Calculated properties

| compound | space group | system | functional | result |
|---|---|---|---|---|
| BaMnRhP2 | #119 | (100) surface plane, 7.8 Å film | PBEsol+DMFT | largest lasting moment of a d shell in the paramagnet 3.054 μB; largest instantaneous moment of a d shell 3.284 μB |
| Fe7Co2 | #164 | (0001) surface plane, 14.6 Å film | PBEsol+DMFT | largest lasting moment of a d shell in the paramagnet 2.676 μB; largest instantaneous moment of a d shell 2.838 μB |
| gray Se | - | Mn(Se), 5.56% Mn | PBEsol+DMFT | largest lasting moment of a d shell in the paramagnet 3.766 μB; largest instantaneous moment of a d shell 3.937 μB |
| Zr3Mn2Zn | #123 | (101) surface plane, 6.0 Å film | PBEsol+DMFT | largest lasting moment of a d shell in the paramagnet 3.589 μB; largest instantaneous moment of a d shell 3.719 μB |
| Nb4SiC2 | #63 | In(Si), 1 in 6 | PBEsol+DMFT | largest lasting moment of a d shell in the paramagnet 0.087 μB; largest instantaneous moment of a d shell 1.691 μB |
| MgCuS2 | #156 | (11-20) surface plane, 3.8 Å film | PBEsol+DMFT | largest lasting moment of a d shell in the paramagnet 0.096 μB; largest instantaneous moment of a d shell 0.495 μB; mass enhancement of the quasiparticles 1.073 |
| tetragonal PbTiO3 | - | vanadium-for-Ti substitution, 25% V | PBEsol+DMFT | largest lasting moment of a d shell in the paramagnet 0.989 μB; largest instantaneous moment of a d shell 1.592 μB |
| Ir3Si | #140 | Ru(Si), 1 in 8 | PBEsol+DMFT | largest lasting moment of a d shell in the paramagnet 0.445 μB; largest instantaneous moment of a d shell 1.584 μB |
| ScFe3 | #166 | - | PBEsol+DMFT | largest lasting moment of a d shell in the paramagnet 1.463 μB; largest instantaneous moment of a d shell 2.216 μB |
| C15 ZrCo2 | - | v(Zr)^{×}, 24-atom cell | PBEsol+DMFT | largest lasting moment of a d shell in the paramagnet 0.351 μB; largest instantaneous moment of a d shell 1.503 μB |
| TlCrC2O6 | #148 | v(O)^{×}, 30-atom cell | PBEsol+DMFT | largest lasting moment of a d shell in the paramagnet 3.081 μB; largest instantaneous moment of a d shell 3.237 μB |
| ferropseudobrookite (FeTi2O5) | - | (001) surface plane, 10.0 Å film | PBEsol+DMFT | largest lasting moment of a d shell in the paramagnet 3.834 μB; largest instantaneous moment of a d shell 3.865 μB |